PBEsol run on Ti2Ru [I4/mmm], Mo substituting for Ti, 1 in 18 finished: substitution energy = 0.28 eV
r²SCAN run on anti-post-perovskite V3PN, (110) face, film 8.8 angstroms in thickness finished: calculated band gap = 0.00 eV; vs lab value: bulk V3PN (filled Re3B type, Cmcm): band gap = 0 eV (a metal, no gap)
rVV10 run on ordered PtSe1.5Te0.5 [Pm], antimony atom occupying a tellurium lattice site, 1 of 4 replaced finished: density of states within about 0.4 eV of the Fermi level = 0.315 states/eV per atom
PBEsol run on Ta2MoN3 [P-6m2], phosphorus atom occupying a nitrogen lattice site (next to 6 Ta), 1 of 12 replaced finished: density of states within about 0.4 eV of the Fermi level = 0.329 states/eV per atom
r²SCAN run on La2Zn4GaAl3 [C222], Y substituting for La, 1 in 6 finished: lattice constant a = 6.045 Å, lattice constant b = 6.081 Å, lattice constant c = 10.64 Å, mean distance from the doped site to its 16 nearest neighbours = 3.326 Å, change in volume per atom = -1.363 %
HSE06 run on Heusler TiCu2Al, (110) face, film 6.3 angstroms in thickness finished: calculated band gap = 0.00 eV
HSE06 run on Ba5Al5P [P-6m2] finished: density of states within about 0.4 eV of the Fermi level = 0.294 states/eV per atom
r²SCAN run on YSi2 [P6/mmm], (10-11) face, film 7.8 angstroms in thickness finished: work function = 4.07 eV; vs lab value: YSi2 (phase not stated): work function = 3.48 eV (thermionic emission)